Relaxed structures from a DFT study of interstitial O near the interface of monoclinic HfO2(001) on amorphous SiO2

They can include metastable forms and reference structures, such as a clean host or a free molecule. Learned potentials proposed many of the starting structures, and made any amorphous part.

A periodic cell (Hf100O357Si78, charge +1, net moment 1 μB), relaxed in HSE06:
535
Lattice="11.5873 11.5557 0 -11.3424 11.5557 0 0 0 26.6217" pbc="T T T"
O -0.965 1.829 0.103
O 0.526 4.078 0.05
O 2.88 8.645 0.088
O -3.523 8.831 0.102
O 7.944 8.836 0.104
O -8.011 11.323 0.092
O 3.455 11.325 0.098
O -0.845 13.381 0.111
O 0.646 15.633 0.059
O 3.005 20.196 0.097
O 1.19 6.732 0.221
O 1.306 18.288 0.225
O -5.185 15.709 0.313
O 6.283 15.704 0.317
O -1.831 5.296 0.518
O 0.592 9.304 0.513
O -8.558 13.853 0.515
O 2.906 13.854 0.518
O -1.705 16.854 0.528
O 0.715 20.861 0.516
O -3.885 11.813 0.625
O 7.582 11.822 0.61
O 5.464 7.022 0.749
Hf -5.774 11.403 0.675
Hf 5.696 11.406 0.667
O -6.007 7.016 0.755
Hf 3.555 6.787 0.935
Hf -1.464 9.014 0.971
Hf 3.673 18.336 0.951
Hf -1.341 20.57 0.972
Hf 0.786 2.233 1.216
Hf 0.908 13.788 1.223
Hf -3.584 16.046 1.25
Hf -3.702 4.487 1.251
Hf -2.218 12.345 1.408
Hf 9.249 12.346 1.401
Hf 4.849 14.747 1.392
Hf -6.617 14.752 1.393
Hf 0.127 5.584 1.58
Hf -9.056 10.101 1.55
Hf 2.407 10.098 1.551
Hf 0.25 17.14 1.588
Hf -4.641 7.991 1.671
Hf 6.823 7.999 1.674
O 3.615 4.911 1.759
O -10.148 11.869 1.776
O 1.319 11.871 1.784
O -3.031 14.244 1.82
O 8.44 14.243 1.825
O 3.744 16.459 1.77
O -5.609 9.73 1.888
O 5.854 9.738 1.889
O -0.836 7.351 2.007
O -0.712 18.909 2.01
O -1.338 10.692 2.402
O 10.129 10.693 2.4
O -5.87 13.01 2.371
O 5.593 13.005 2.367
O 0.907 3.777 2.539
O -3.721 6.168 2.462
O 1.031 15.332 2.548
O -3.598 17.727 2.466
O -8.179 8.357 2.571
O 3.284 8.355 2.566
O -0.642 1.746 2.735
O -2.847 8.668 2.72
O 8.618 8.671 2.72
O -0.519 13.303 2.743
O 1.663 6.269 2.832
O -7.606 10.964 2.782
O 3.85 10.96 2.794
O -5.038 15.58 2.829
O 6.43 15.573 2.834
O 1.797 17.823 2.831
O -1.151 5.109 3.219
O -7.799 14.414 3.225
O 3.664 14.407 3.23
O -1.019 16.672 3.233
O 1.245 9.737 3.269
O -3.198 12.115 3.287
O 8.259 12.109 3.273
O 1.373 21.294 3.271
O -5.577 7.58 3.488
O 5.886 7.584 3.486
Hf -11.126 11.557 3.647
Hf 2.621 4.624 3.689
Hf -1.97 6.967 3.706
Hf -6.624 9.349 3.74
Hf 4.836 9.351 3.745
Hf 0.339 11.556 3.653
Hf -4.195 13.849 3.685
Hf 7.269 13.842 3.687
Hf 2.746 16.172 3.696
Hf -1.848 18.526 3.708
Hf -7.368 12.613 4.023
Hf 4.093 12.609 4.031
Hf -0.608 3.353 4.147
Hf 1.766 7.934 4.126
Hf -2.795 10.302 4.095
Hf 8.668 10.305 4.094
Hf 1.894 19.487 4.126
Hf -5.147 5.69 4.171
Hf -0.482 14.909 4.157
Hf -5.027 17.251 4.171
O 2.059 12.345 4.418
O -9.404 12.353 4.402
O -2.607 3.017 4.529
O 4.321 5.398 4.479
O -4.806 10.029 4.461
O 6.658 10.027 4.467
O -2.485 14.596 4.515
O 4.446 16.941 4.488
O -0.241 7.559 4.571
O -0.114 19.111 4.57
O -0.92 10.556 5.049
O 10.545 10.556 5.044
O -5.479 12.877 5.037
O 5.983 12.875 5.041
O 1.302 3.641 5.095
O -3.25 5.932 5.113
O 1.428 15.195 5.107
O -3.127 17.492 5.121
O -7.817 8.25 5.158
O 3.64 8.256 5.158
O -0.31 1.468 5.331
O -7.083 10.722 5.345
O -0.188 13.026 5.342
O 2.066 6.081 5.415
O -2.511 8.388 5.374
O 4.383 10.723 5.356
O -4.736 15.342 5.386
O 6.732 15.336 5.394
O 2.193 17.632 5.421
O -2.386 19.945 5.374
O -0.969 4.4 5.94
O 1.363 8.977 5.919
O -3.182 11.305 5.925
O 8.282 11.329 5.912
O -7.745 13.609 5.896
O 3.72 13.606 5.907
O 1.491 20.528 5.916
O -5.507 6.601 6.047
O 5.956 6.608 6.045
O -0.842 15.947 5.961
Hf 1.596 1.747 6.267
Hf -2.978 4.058 6.345
Hf -0.611 8.629 6.34
Hf -5.177 10.968 6.286
Hf 6.287 10.968 6.292
Hf 1.718 13.296 6.284
Hf -2.858 15.617 6.341
Hf -0.483 20.178 6.334
Hf 3.929 6.37 6.368
Hf 4.057 17.913 6.371
Hf -8.349 9.654 6.73
Hf 3.104 9.66 6.744
Hf -1.439 11.981 6.711
Hf 10.032 11.977 6.705
Hf -6.024 14.318 6.708
Hf 5.443 14.309 6.717
Hf 0.768 5.075 6.773
Hf -3.766 7.356 6.781
Hf 0.899 16.622 6.785
Hf -3.645 18.912 6.785
O -9.323 11.445 7.021
O 2.137 11.449 7.049
O 4.366 4.545 7.133
O -4.743 9.134 7.11
O 6.731 9.139 7.114
O -2.368 13.8 7.139
O -0.151 6.866 7.242
O 9.141 13.817 7.19
O 4.496 16.092 7.151
O -0.014 18.419 7.249
O -0.591 10.286 7.646
O -0.46 21.838 7.633
O 1.641 3.368 7.702
O -5.132 12.615 7.656
O 6.342 12.611 7.667
O 1.776 14.916 7.718
O -2.906 5.667 7.756
O -7.462 7.961 7.767
O 4 7.967 7.766
O -2.763 17.22 7.773
O 0.11 1.291 7.935
O -6.674 10.523 7.929
O 4.789 10.524 7.937
O 2.444 5.925 8.038
O -2.115 8.2 8.042
O 0.227 12.851 7.953
O -4.317 15.191 7.993
O 7.151 15.174 7.996
O 2.576 17.475 8.046
O -1.983 19.748 8.034
O 2.002 9.303 8.51
O -2.519 11.646 8.526
O 8.931 11.617 8.504
O -7.061 14.001 8.529
O 4.405 13.986 8.542
O 2.132 20.854 8.499
O -0.35 4.702 8.593
O -0.182 16.267 8.625
O -4.805 7.041 8.68
O 6.666 7.042 8.672
Hf -10.353 11.115 8.843
Hf -5.79 8.816 8.938
Hf 5.668 8.813 8.94
Hf 1.08 11.114 8.875
Hf -3.426 13.441 8.903
Hf 8.033 13.411 8.907
Hf 3.332 4.227 8.96
Hf 3.447 15.759 8.972
Hf -1.241 6.521 9.061
Hf -1.115 18.061 9.056
Hf 0.162 2.912 9.343
Hf 9.373 9.824 9.349
Hf -6.62 12.165 9.261
Hf 4.818 12.151 9.29
Hf -4.369 5.209 9.415
Hf -2.1 9.841 9.363
Hf 0.285 14.448 9.376
Hf -4.236 16.773 9.43
Hf 2.634 19.108 9.436
Hf 2.484 7.559 9.451
O -8.614 11.823 9.639
O -4.084 9.548 9.748
O 2.824 11.808 9.674
O 7.394 9.519 9.757
O -6.242 16.468 9.849
O 0.519 7.092 9.932
O -1.704 14.005 9.878
O 5.218 16.449 9.87
O 0.654 18.658 9.949
O -1.8 2.253 10.008
O -0.223 10.134 10.204
O -0.104 21.772 10.189
O 2.007 3.217 10.279
O -4.755 12.423 10.258
O 6.704 12.393 10.26
O 2.147 14.733 10.31
O -2.507 5.35 10.353
O -7.05 7.753 10.389
O 4.42 7.753 10.386
O -2.373 16.947 10.401
O 0.532 1.06 10.49
O -6.33 10.248 10.523
O 5.139 10.228 10.526
O 7.472 14.839 10.519
O -3.998 14.872 10.534
O 2.84 5.616 10.635
O 0.581 12.546 10.551
O 2.953 17.164 10.639
O -1.789 7.906 10.748
O -1.623 19.49 10.733
O -7.02 13.201 11.042
O 2.102 8.825 11.117
O 8.963 10.952 11.138
O 4.433 13.174 11.072
O 2.212 20.403 11.092
O -0.237 3.888 11.218
O -2.513 10.95 11.153
O -0.081 15.422 11.262
O -4.742 6.129 11.525
Hf -8.975 12.793 11.489
Hf 2.436 12.755 11.532
O -4.625 17.706 11.508
Hf -2.274 3.657 11.584
Hf 4.712 5.94 11.615
Hf -4.426 10.482 11.619
Hf 7.056 10.456 11.618
Hf 10.675 11.808 11.632
Hf -2.118 15.19 11.591
Hf 4.839 17.479 11.628
Hf 0.105 8.24 11.719
Hf 0.259 19.779 11.663
Hf -0.719 11.528 11.836
Hf -5.219 13.792 11.794
Hf 6.241 13.759 11.787
Hf -7.624 9.482 11.889
Hf 3.846 9.455 11.903
Hf 1.523 4.611 12.005
Hf 1.693 16.135 12.026
O -8.524 11.136 12.309
O 3.027 11.133 12.35
Hf -3.075 7.068 12.415
O -3.995 8.785 12.408
O 7.567 8.779 12.419
Hf -2.941 18.586 12.409
O 5.114 15.41 12.488
O -6.329 15.473 12.465
O 1.46 6.846 12.574
O 1.586 18.473 12.596
O -0.462 9.829 12.709
O -0.306 21.526 12.666
O 2.529 2.916 12.819
O -1.721 13.192 12.807
O 9.729 13.282 12.814
O -4.174 12.241 12.879
O 7.331 12.247 12.877
O 2.659 14.439 12.852
O -7.458 7.73 12.993
O 3.997 7.673 12.991
O -3.718 14.638 13.044
O 7.691 14.659 13.047
O 0.546 0.559 13.121
O -2.146 4.968 13.079
O 5.461 10.502 13.095
O -6.112 10.568 13.124
O 0.811 12.193 13.149
O -1.963 16.529 13.076
O -0.987 7.075 13.188
O -0.849 18.676 13.197
O 3.271 5.349 13.289
O 3.412 16.96 13.26
O -6.556 13.264 13.55
Si 4.116 14.649 13.549
Si -7.376 14.783 13.533
O 0.437 4.762 13.628
Si 2.709 6.852 13.598
O 4.9 13.148 13.604
Si -3.113 13.255 13.645
O 0.615 16.368 13.641
Si 2.854 18.448 13.594
Si 8.334 13.305 13.662
Si -0.898 5.58 13.937
Si -0.735 17.164 13.94
Si 0.499 22.284 13.884
Si 5.154 11.601 14.245
Si -6.413 11.73 14.212
O 1.715 21.259 14.226
O 1.597 9.804 14.263
O -3.39 6.952 14.386
O -3.308 18.419 14.375
Si 0.822 11.265 14.464
O 10.723 10.809 15.047
O -7.791 11.435 14.989
O 2.296 7.389 15.065
O -0.683 11.006 15.057
O 3.925 11.041 15.083
O -7.462 15.083 15.076
O 4.004 15.072 15.056
O 2.495 18.942 15.1
O -3.199 13.189 15.262
O 8.297 13.27 15.279
O -5.348 11.839 15.41
O 6.262 11.808 15.389
O -1.072 5.366 15.532
Si 1.606 8.784 15.536
O -0.895 16.947 15.538
O -2.51 9.114 15.611
Si 1.823 20.336 15.575
O 1.633 11.945 15.71
O -2.284 20.434 15.701
Si -3.237 7.661 15.808
Si -3.154 19.062 15.829
O 1.388 1.661 15.979
O 0.061 8.634 15.956
Si -1.107 9.771 16.029
O -10.062 11.906 16.137
O 0.325 20.193 16.117
Si -0.957 21.204 16.13
Si -4.509 12.943 16.235
Si 6.996 12.95 16.248
Si 2.893 11.109 16.306
O -4.701 7.839 16.442
O 6.74 7.827 16.434
Si -8.531 11.212 16.378
O -5.336 14.335 16.434
O 6.087 14.289 16.456
Si 4.693 15.129 16.504
Si -6.726 15.183 16.498
O -8.861 9.648 16.609
O 2.449 9.581 16.675
O 4.775 5.211 16.753
O 4.855 16.702 16.802
O -2.43 6.871 16.997
O -2.465 18.179 17.026
Si -1.207 5.823 17.075
Si -1.127 17.285 17.104
O -1.185 10.337 17.52
O 3.611 14.503 17.514
O 0.163 6.534 17.555
O -6.919 7.705 17.646
O 10.234 10.317 17.56
O -7.847 11.939 17.619
O 3.519 11.861 17.575
O -7.751 14.59 17.583
O 0.157 18.105 17.645
O 4.569 7.739 17.704
O -4.183 12.32 17.685
O 7.331 12.34 17.703
Si -5.408 8.304 17.797
Si 6.092 8.315 17.815
Si 4.204 6.17 17.936
O -5.183 9.892 17.878
O 6.38 9.892 17.887
Si 4.271 17.709 17.933
O 2.628 5.998 18.131
O 2.682 17.585 18.083
O -1.437 4.652 18.212
O -1.279 16.084 18.218
Si 3.178 13.226 18.385
Si -8.199 13.313 18.439
Si -4.449 11.07 18.711
Si 7.051 11.096 18.732
O 1.608 13.229 18.724
O 1.572 1.741 18.773
Si 1.201 6.361 18.771
Si 1.275 17.921 18.788
Si -1.401 10.58 19.087
Si 10.079 10.617 19.127
O 4.991 5.649 19.244
O -4.851 7.684 19.197
O 6.67 7.683 19.203
O -3.005 10.675 19.343
O 5.022 17.236 19.28
O 8.486 10.75 19.416
O -0.619 11.924 19.497
O 10.916 11.948 19.451
O 1.316 7.715 19.619
O 1.421 19.279 19.63
Si -0.753 4.375 19.689
O 0.65 5.183 19.727
O 4.088 13.27 19.7
Si -0.607 15.886 19.715
O 0.787 16.713 19.739
O -7.302 13.329 19.758
Si 0.425 1.485 19.894
O -0.727 9.376 19.937
O -5.509 11.379 19.884
O 5.947 11.386 19.867
Si 0.514 12.991 19.898
O -0.421 2.84 20.026
O -0.595 20.971 19.982
Si -5.368 6.423 20.063
Si 6.151 6.412 20.056
O -0.29 14.363 20.089
O -4.132 5.431 20.309
O -3.959 16.982 20.325
Si 0.72 8.905 20.503
O -9.632 10.119 20.476
O 1.819 10.105 20.465
Si 0.853 20.476 20.524
Si -6.487 12.337 20.728
Si 4.94 12.333 20.691
O -1.7 4.866 20.905
O -1.543 16.418 20.922
O -10.14 12.549 21.247
O 1.325 12.523 21.237
Si -3.165 5.009 21.533
O -6.019 6.823 21.499
O 5.466 6.799 21.48
O 5.95 13.269 21.515
Si -9.247 11.226 21.612
Si 2.215 11.203 21.603
O -7.645 11.538 21.569
O 3.816 11.518 21.56
O -5.455 13.23 21.573
Si -3.005 16.56 21.557
O -6.095 15.723 21.996
O 5.338 15.749 21.999
O 0.548 8.457 22.054
O 7.862 15.145 22.139
O 0.693 20.019 22.07
O -3.567 15.142 22.167
Si -5.062 14.543 22.402
Si 6.364 14.553 22.375
Si 5.043 5.675 22.564
Si 5.145 17.252 22.58
O -3.195 6.191 22.664
O -3.043 17.744 22.685
O -9.725 10.589 23.043
O 1.74 10.567 23.036
O 3.549 5.796 23.098
O 3.653 17.375 23.117
Si 0.752 9.305 23.413
Si 0.886 20.874 23.426
O -5.471 5.836 23.863
O -5.258 14.042 23.938
O 6.181 14.025 23.904
O -5.335 17.382 23.852
Si -4.077 6.607 23.976
O -0.678 9.799 23.955
Si -3.945 18.157 23.984
O -0.549 21.36 23.96
O -4.351 8.169 24.244
O 7.119 8.163 24.248
O -1.2 12.241 24.334
O 10.264 12.245 24.331
O -0.231 2.978 24.415
O 1.712 4.662 24.364
O -0.116 14.53 24.425
O 1.829 16.208 24.372
O -3.176 10.402 24.492
O 8.293 10.399 24.49
Si 3.22 5.163 24.558
O 1.332 8.377 24.599
O -7.797 12.985 24.593
O 3.654 12.982 24.593
Si 3.334 16.717 24.569
O 1.466 19.944 24.608
O -0.747 5.496 24.755
Si -1.65 10.752 24.8
Si 9.817 10.756 24.801
O -0.628 17.049 24.763
Si -6.524 13.987 24.914
Si 4.931 13.981 24.902
O -7.2 15.44 24.948
O 4.265 15.439 24.94
Si 0.333 4.349 25.062
Si 0.45 15.901 25.071
Si -0.366 1.605 25.205
Si -0.247 13.157 25.212
O -3.31 6.03 25.284
Si -4.186 9.408 25.288
Si 7.283 9.406 25.287
O -3.191 17.582 25.301
O 3.448 6.218 25.699
O -5.512 10.197 25.715
O 5.955 10.194 25.711
O -10.205 12.634 25.674
O 1.256 12.632 25.684
O 3.561 17.761 25.72
Si -1.777 6.208 25.768
Si -1.655 17.764 25.777
O -1.314 7.71 26.014
Si -8.57 12.651 25.98
Si 2.891 12.65 25.985
O -1.193 19.267 26.015
Si 1.382 8.209 26.197
Si 1.507 19.764 26.204
O -1.491 10.753 26.419
O 9.976 10.757 26.419
O -6.131 13.381 26.385
O 5.333 13.381 26.373
